Simulation summary

monoclinic Pt2Ni2Pd in Cm was studied in DFT (LDA) (remark: doubtful: it includes the strain energy of another functional's geometry), where its energy of mixing from Pt2Ni3 and Pt2Pd3 in the C2/m structure equals 26.69 meV/atom.